Calculated properties

Formula	Space group	Case	Functional	Result
titanium vanadium carbide (Ti2V2C3)	No. 12	-	r²SCAN	calculated density 5.14 g/cc; energy above the lowest-energy combination of other phases -6 meV atom⁻¹; energy of cohesion 6.75 eV per atom; density of states at the Fermi level 0.38 per eV per atom
ZrTc4Ge2	P42/mnm	-	PBEsol	calculated density 9.59 g/cc; energy above the lowest-energy combination of other phases 35 meV atom⁻¹; density of states at the Fermi level 0.57 per eV per atom
niobium vanadium chromium silicide (Nb4V3Cr3Si2)	No. 187	-	r²SCAN	calculated density 7.20 g/cc; energy above the lowest-energy combination of other phases 69 meV atom⁻¹; energy of cohesion 5.26 eV per atom; density of states at the Fermi level 0.61 per eV per atom
barium magnesium bismuth iodide (BaMgBiI)	No. 164	-	optB88-vdW	calculated density 5.13 g/cc; energy above the lowest-energy combination of other phases 43 meV atom⁻¹
YGeTe	No. 164	spin polarisation off	r2SCAN+rVV10	calculated density 5.58 g/cc; energy of cohesion 4.61 eV per atom; density of states at the Fermi level 0.191 per eV per atom
Ta3B4As2	Immm	-	r²SCAN	calculated density 10.46 g/cc; energy above the lowest-energy combination of other phases 170 meV atom⁻¹; energy of cohesion 6.51 eV per atom; density of states at the Fermi level 0.33 per eV per atom
thorium oxide (Th4O7)	No. 227	-	r2SCAN+rVV10	calculated density 9.94 g/cc; energy above the lowest-energy combination of other phases 66 meV atom⁻¹; energy of cohesion 8.11 eV per atom; density of states at the Fermi level 0.24 per eV per atom
Mg2Ni3O6	C2/m	-	r²SCAN	calculated density 5.04 g/cc; energy above the lowest-energy combination of other phases 60 meV atom⁻¹; energy of cohesion 4.88 eV per atom